First-principles data

We ran HISS on a substitutional Cr impurity at the Ti site in rutile (titanium dioxide) (net spin 0 μB at charge +2 and 1 μB at charge +1) (remark: a lower electronic state was found; depends on the cell's size; from an extrapolated curve; such barriers missed their lab check, and real ones can be far lower) and found that its classical capture barrier from the configuration-coordinate curves (electron capture at charge +2) is 2.09 eV. When the complex formed by a vacant O site and a substitutional S impurity at the O site in monoclinic gallium oxide (on the O site with 3 Ga neighbours at a mean 1.91 Å and the O site with 3 Ga neighbours at a mean 1.91 Å, net spin 1 μB at charge +1 and 0 μB at charge 0, in a metastable form at charge 0) is calculated with HISS (remark: one charge is never the lowest (negative U); one vibration describes it poorly; such barriers missed their lab check, and real ones can be far lower), the classical capture barrier from the configuration-coordinate curves (electron capture at charge +1) is 0.03 eV and the Marcus capture barrier (electron capture at charge +1) is 0.00 eV. When the complex formed by a vacant Al site and a substitutional Zn impurity at the Al site in wurtzite aluminum nitride (net spin 3 μB at charge -1 and 2 μB at charge -2) is calculated with hybrid DFT (HSE06) (remark: the spin is unsure; the pair isn't bound at some charges; from an extrapolated curve; such barriers missed their lab check, and real ones can be far lower), the classical capture barrier from the configuration-coordinate curves (hole capture at charge -2) is 1.82 eV. We ran hybrid DFT (HSE06) on N on O's site in bixbyite In2O3 [Ia-3] (net spin 2 μB at charge +3 and 1 μB at charge +2) (remark: the host also self-traps holes; such barriers missed their lab check, and real ones can be far lower) and found that its classical capture barrier from the configuration-coordinate curves (hole capture at charge +2) is 0.00 eV. When Sb on Zn's site in wurtzite ZnO [P63mc] (net spin 0 μB at charge +3 and 1 μB at charge +2, in a metastable form at charge +3) is calculated with DFT (r2SCAN) (remark: one charge is never the lowest (negative U); such barriers missed their lab check, and real ones can be far lower), the classical capture barrier from the configuration-coordinate curves (hole capture at charge +2) is 0.09 eV. When interstitial Ni in monoclinic HfO2 [P21/c] (net spin 0 μB at charge +2 and 1 μB at charge +1) is calculated with HISS (remark: a lower electronic state was found; such barriers missed their lab check, and real ones can be far lower), the classical capture barrier from the configuration-coordinate curves (electron capture at charge +2) is 0.64 eV and the Marcus capture barrier (electron capture at charge +2) is 0.60 eV. When an oxygen divacancy in ordered Hf₀.₅Zr₀.₅O₂ [Pc, No. 7] (on the O site with 2 Hf + 1 Zr neighbours at a mean 2.11 Å and the O site with 2 Hf + 2 Zr neighbours at a mean 2.19 Å, net spin 0 μB at charge -2 and 1 μB at charge -3) is calculated with DFT (r2SCAN) (remark: one charge is never the lowest (negative U); one charge would lose its carrier to a band; from an extrapolated curve; such barriers missed their lab check, and real ones can be far lower), the classical capture barrier from the configuration-coordinate curves (electron capture at charge -2) is 0.21 eV and the Marcus capture barrier (electron capture at charge -2) is 0.21 eV. We ran HISS on a substitutional N impurity at the O site in argutite (germanium dioxide) (net spin 1 μB at charge +4 and 0 μB at charge +3, in a metastable form at charge +3) (remark: it has rearranged away from the named sites; the same atoms are lower as another defect; one charge is never the lowest (negative U); such barriers missed their lab check, and real ones can be far lower) and found that its classical capture barrier from the configuration-coordinate curves (electron capture at charge +4) is 0.40 eV, its Marcus capture barrier (electron capture at charge +4) is 0.50 eV, its classical capture barrier from the configuration-coordinate curves (hole capture at charge +3) is 0.03 eV and its Marcus capture barrier (hole capture at charge +3) is 0.04 eV. When Al on Zn's site next to a vacancy of Ga in InGaZnO4 [P2/m] (with its cations ordered, net spin 1 μB at charge +1 and 0 μB at charge 0) is calculated with HISS (remark: one charge is never the lowest (negative U); from an extrapolated curve; such barriers missed their lab check, and real ones can be far lower), the classical capture barrier from the configuration-coordinate curves (hole capture at charge 0) is 0.07 eV. When a substitutional Ag impurity at the Zr site in monoclinic zirconia [P2₁/c, No. 14] (net spin 0 μB at charge -1 and 1 μB at charge -2) is calculated with hybrid DFT (HSE06) (remark: the host also self-traps holes; such barriers missed their lab check, and real ones can be far lower), the classical capture barrier from the configuration-coordinate curves (hole capture at charge -2) is 0.24 eV and the Marcus capture barrier (hole capture at charge -2) is 0.16 eV. When interstitial Ni in α-Al2O3 [R-3c] (net spin 2 μB at charge +2 and 1 μB at charge +1) is calculated with hybrid DFT (HSE06) (remark: from an extrapolated curve; such barriers missed their lab check, and real ones can be far lower), the classical capture barrier from the configuration-coordinate curves (electron capture at charge +2) is 0.82 eV. When a Si-on-C antisite in 3C-silicon carbide (net spin 1 μB at charge +1 and 0 μB at charge 0) is calculated with HISS (remark: such barriers missed their lab check, and real ones can be far lower), the classical capture barrier from the configuration-coordinate curves (electron capture at charge +1) is 1.50 eV, the Marcus capture barrier (electron capture at charge +1) is 1.98 eV and the Marcus capture barrier (hole capture at charge 0) is 0.00 eV. We ran HISS on Be on Ga's site next to a vacancy of Ga in wurtzite GaN [P63mc] (net spin 2 μB at charge 0 and 3 μB at charge -1) (remark: the same atoms are lower as another defect; may be a broken-symmetry spin state; the spin is unsure; the carrier changes its orbital on the way; from an extrapolated curve; such barriers missed their lab check, and real ones can be far lower) and found that its classical capture barrier from the configuration-coordinate curves (hole capture at charge -1) is 0.27 eV. We ran hybrid DFT (HSE06) on the complex formed by a N interstitial and a substitutional As impurity in diamond cubic silicon [Fd3̄m, No. 227] (net spin 1 μB at charge +1 and 0 μB at charge 0) (remark: one charge is never the lowest (negative U); such barriers missed their lab check, and real ones can be far lower) and found that its classical capture barrier from the configuration-coordinate curves (hole capture at charge 0) is 0.05 eV. We ran hybrid DFT (HSE06) on a substitutional Tc impurity at the Si site in beta-silicon nitride (net spin 0 μB at charge -3 and 1 μB at charge -4, in a metastable form at charge -4) (remark: one charge is never the lowest (negative U); an unsure charge correction; such barriers missed their lab check, and real ones can be far lower) and found that its classical capture barrier from the configuration-coordinate curves (electron capture at charge -3) is 0.29 eV and its Marcus capture barrier (electron capture at charge -3) is 0.27 eV. We ran DD-r2SCAN on the complex formed by a substitutional Hf impurity at the Si site and a substitutional F impurity at the O site in α-quartz silica [P3₂21, No. 154] (net spin 0 μB at charge +1 and 1 μB at charge 0, in a metastable form at charge +1) (remark: it has rearranged away from the named sites; one charge is never the lowest (negative U); the carrier changes its orbital on the way; one vibration describes it poorly; such barriers missed their lab check, and real ones can be far lower) and found that its classical capture barrier from the configuration-coordinate curves (hole capture at charge 0) is 1.78 eV and its Marcus capture barrier (hole capture at charge 0) is 1.27 eV. We ran hybrid DFT (HSE06) on a substitutional Pd impurity at the Ga site in CuAu-I ordered In₀.₅Ga₀.₅As [P4̄m2, No. 115] (net spin 1 μB at charge 0 and 0 μB at charge -1) (remark: from an extrapolated curve; such barriers missed their lab check, and real ones can be far lower) and found that its classical capture barrier from the configuration-coordinate curves (hole capture at charge -1) is 0.10 eV. We ran DFT (r2SCAN) on a substitutional Rh impurity at the Ga site in ZB gallium arsenide (net spin 1 μB at charge +1 and 2 μB at charge 0) (remark: the spin is unsure; from an extrapolated curve; such barriers missed their lab check, and real ones can be far lower) and found that its classical capture barrier from the configuration-coordinate curves (electron capture at charge +1) is 0.60 eV and its classical capture barrier from the configuration-coordinate curves (hole capture at charge 0) is 0.12 eV. When a substitutional O impurity at the N site in hexagonal boron nitride (net spin 0 μB at charge +1 and 1 μB at charge 0) is calculated with hybrid DFT (HSE06) (remark: the carrier changes its orbital on the way; from an extrapolated curve; such barriers missed their lab check, and real ones can be far lower), the classical capture barrier from the configuration-coordinate curves (electron capture at charge +1) is 0.02 eV, the Marcus capture barrier (electron capture at charge +1) is 0.06 eV and the Marcus capture barrier (hole capture at charge 0) is 2.43 eV. We ran HISS on the Si–vacancy pair in alpha-germanium (net spin 1 μB at charge -1 and 2 μB at charge -2) (remark: the spin is unsure; the pair isn't bound at some charges; from an extrapolated curve; such barriers missed their lab check, and real ones can be far lower) and found that its classical capture barrier from the configuration-coordinate curves (electron capture at charge -1) is 0.40 eV. We ran DFT (r2SCAN) on B on Be's site in wurtzite BeO [P63mc] (net spin 1 μB at charge -2 and 0 μB at charge -3, in a metastable form at charge -2) (remark: one charge is never the lowest (negative U); one vibration describes it poorly; such barriers missed their lab check, and real ones can be far lower) and found that its classical capture barrier from the configuration-coordinate curves (electron capture at charge -2) is 0.58 eV, its Marcus capture barrier (electron capture at charge -2) is 0.12 eV and its Marcus capture barrier (hole capture at charge -3) is 2.31 eV. When the complex formed by a vacant Si site and a substitutional B impurity at the Si site in zinc blende Si₀.₅Ge₀.₅ [F4̄3m, No. 216] (an ordered alloy, net spin 1 μB at charge -2 and 0 μB at charge -3) is calculated with HISS (remark: the spin is unsure; the same atoms are lower as another defect; a lower electronic state was found; the pair isn't bound at some charges; such barriers missed their lab check, and real ones can be far lower), the classical capture barrier from the configuration-coordinate curves (electron capture at charge -2) is 0.04 eV, the Marcus capture barrier (electron capture at charge -2) is 0.04 eV and the Marcus capture barrier (hole capture at charge -3) is 1.68 eV. We ran HISS on a vacant O site in zircon-type ZrSiO₄ (net spin 1 μB at charge -1 and 0 μB at charge -2, in a metastable form at charge -1) (remark: the spin is unsure; a lower electronic state was found; such barriers missed their lab check, and real ones can be far lower) and found that its classical capture barrier from the configuration-coordinate curves (electron capture at charge -1) is 0.03 eV and its Marcus capture barrier (electron capture at charge -1) is 0.03 eV. When a substitutional Cu impurity at the La site in hexagonal lanthanum oxide [P3̄m1, No. 164] (net spin 1 μB at charge -1 and 0 μB at charge -2) is calculated with DFT (r2SCAN) (remark: it has rearranged away from the named sites; one vibration describes it poorly; the host also self-traps holes; from an extrapolated curve; such barriers missed their lab check, and real ones can be far lower), the classical capture barrier from the configuration-coordinate curves (hole capture at charge -2) is 0.08 eV. We ran DFT (r2SCAN) on a substitutional Cu impurity at the In site in zinc blende indium phosphide [F4̄3m, No. 216] (net spin 2 μB at charge 0 and 1 μB at charge -1) (remark: from an extrapolated curve; such barriers missed their lab check, and real ones can be far lower) and found that its classical capture barrier from the configuration-coordinate curves (electron capture at charge 0) is 1.71 eV and its classical capture barrier from the configuration-coordinate curves (hole capture at charge -1) is 0.12 eV. We ran DD-r2SCAN on a substitutional Mn impurity at the Ti site in tetragonal strontium titanate [I4/mcm, No. 140] (net spin 4 μB at charge -1 and 5 μB at charge -2) (remark: depends on the cell's size; may include a distortion of the host itself; from an extrapolated curve; such barriers missed their lab check, and real ones can be far lower) and found that its classical capture barrier from the configuration-coordinate curves (electron capture at charge -1) is 0.05 eV, its Marcus capture barrier (electron capture at charge -1) is 0.04 eV, its classical capture barrier from the configuration-coordinate curves (hole capture at charge -2) is 0.57 eV and its Marcus capture barrier (hole capture at charge -2) is 0.49 eV. When a substitutional Cu impurity at the Sn site in tetragonal rutile tin dioxide (net spin 4 μB at charge +1 and 3 μB at charge 0, in a metastable form at charge 0) is calculated with hybrid DFT (HSE06) (remark: the spin is unsure; from an extrapolated curve; such barriers missed their lab check, and real ones can be far lower), the classical capture barrier from the configuration-coordinate curves (electron capture at charge +1) is 0.51 eV, the Marcus capture barrier (electron capture at charge +1) is 0.51 eV and the Marcus capture barrier (hole capture at charge 0) is 0.09 eV.